First-principles data

CrB-type NbB (Cmcm) (-0.8% biaxial strain in the (001) plane) was studied in DFT-LDA, where its calculated band-gap energy equals 0.00 eV. When unstrained NbB (B_f, Cmcm) is measured, the band gap is 0 eV (a metal, no gap).
TaCs₃S₂Se₂ (Fmm2, orthorhombic) (under biaxial strain of +2% in the (001) plane, other dimensions fixed) was studied in DD-r2SCANH, where its calculated band-gap energy equals 4.61 eV.